Q: What does DFT-r2SCAN give for $\mathrm{Hf_{Y}}$ in YRh$_2$GaSi (space group #129) (1 of 8 replaced)?
A: The lattice constant a is 4.003 Å, the lattice constant c is 10.47 Å, the mean distance from the doped site to its 16 nearest neighbours is 3.127 Å and the change in volume per atom is -0.929 %.

Q: What does DFT-r2SCAN give for Fe$_3$Pd$_2$ (space group #123)?
A: The lattice constant a is 2.741 Å and the lattice constant c is 17.79 Å.

Task: estimate the DFT-r2SCAN result for Ge substituting for Sn in NiAs-type PtSn (space group P63/mmc) (25% Ge).
Answer: lattice constant a 4.069 Å, lattice constant c 5.460 Å, mean distance from the doped site to its 6 nearest neighbours 2.692 Å and change in volume per atom -3.572 %

Task: estimate the DFT-r2SCAN result for AuCu$_5$Sn$_4$Bi$_2$ (space group #156).
Answer: lattice constant a 4.267 Å and lattice constant c 15.46 Å

Q: What does DFT-r2SCAN give for Hf$_5$ZrC$_3$N$_3$ (space group #38)?
A: The lattice constant a is 4.591 Å, the lattice constant b is 4.591 Å and the lattice constant c is 13.81 Å.

Task: estimate the DFT-r2SCAN result for In$_2$GaSb$_3$ (space group #44).
Answer: lattice constant a 4.535 Å, lattice constant b 13.60 Å, lattice constant c 6.419 Å, density 5.574 g/cm³, mean distance to the nearest neighbour 2.720 Å and shortest distance between two atoms 2.658 Å

Q: What does DFT-HSE06 give for CaTiO$_3$ (space group #148)?
A: The lattice constant a is 5.268 Å, the lattice constant c is 15.05 Å, the density is 3.744 g/cm³, the mean distance to the nearest neighbour is 1.956 Å and the shortest distance between two atoms is 1.875 Å.
In experiments on CaTiO3 (perovskite, Pnma), the density is 4.01 g/cm³ (from specific gravity).

Task: estimate the DFT-PBEsol result for $\mathrm{Ge_{Co}}$ in alpha-Co (space group #194) (dopant: Ge, 4.17%).
Answer: lattice constant a 2.461 Å, lattice constant c 3.985 Å, mean distance from the doped site to its 12 nearest neighbours 2.485 Å and change in volume per atom 0.834 %

Q: What does DFT-PBEsol give for NbFeNiGa (space group #216)?
A: The lattice constant a is 5.907 Å.

Task: estimate the DFT-r2SCAN result for $\mathrm{Al_{In}}$ (site 2 of 2) in Mg$_{12}$RhIn$_3$ (space group #123) (dopant: Al, 16.7%).
Answer: lattice constant a 4.403 Å, lattice constant c 17.12 Å, mean distance from the doped site to its 12 nearest neighbours 3.105 Å and change in volume per atom -0.974 %

Task: estimate the DFT-r2SCAN result for $\mathrm{Ge_{Ga}}$ (14-fold site) in YRuGa$_3$ (space group #221) (1 of 18 replaced).
Answer: lattice constant a 6.382 Å, mean distance from the doped site to its 14 nearest neighbours 3.205 Å and change in volume per atom -0.297 %

Q: What does DFT-r2SCAN give for $\mathrm{P_{O}}$ in spinel Ni$_2$GeO$_4$ (1 of 32 replaced)?
A: The lattice constant a is 8.282 Å, the mean distance from the doped site to its nearest neighbour is 2.137 Å and the change in volume per atom is 2.191 %.